DFT results

Br$_{6}$MgRb$_{2}$V (R$\bar{3}$m, No. 166) was studied in r2SCAN+U+rVV10, where its electric field gradient V$_{zz}$ at V equals -0.028 ×10²¹ V/m², its asymmetry parameter η of the V EFG tensor equals 0.09, its size of the V NMR quadrupolar coupling C$_{Q}$ equals 0.036 MHz and its highest NQR transition frequency for V equals 0.008 MHz.
Ca$_{2}$GaRu$_{2}$ (Immm, No. 71) was studied in r²SCAN (remark: metallic, and in good metals electrons carry most of the heat), where its K/μ equals 2.21, its longitudinal elastic wave velocity (v$_{l}$) equals 5.00 km/s, its transverse sound velocity equals 2.65 km/s, its average sound velocity equals 2.97 km/s, its Debye temperature equals 321 K and its minimum lattice contribution to the thermal conductivity equals 0.76 W/(m·K).
IrNiRu$_{4}$ (Amm2, No. 38) was studied in r²SCAN, where its electric field gradient V$_{zz}$ at Ni equals -2.04 ×10²¹ V/m², its asymmetry parameter η of the Ni EFG tensor equals 0.00, its size of the Ni NMR quadrupolar coupling C$_{Q}$ equals 8.01 MHz and its highest NQR transition frequency for Ni equals 4.00 MHz.
Within r²SCAN, TiVIr2 (P4/mmm) is found to have a DOS at E$_{F}$ of 0.70 per eV per atom.